Crystal	Space group	System	Functional	Remark	Isotropic ⁵¹V hyperfine coupling constant [MHz]	Axial anisotropy (A∥ − A_iso)/2 of the ⁵¹V hyperfine tensor [MHz]
diamond cubic Si	Fd-3m	interstitial vanadium (V, which isn't a vacancy), charge +1, spin 2, about D2d symmetry, nucleus: V with 10 Si at 2.47 to 2.75 Å, part of the defect and with the most spin	HSE	transition-metal guests' couplings missed their lab check; the ground state is unsure; the orbital term is left out, and may be large	-56.7	-12.9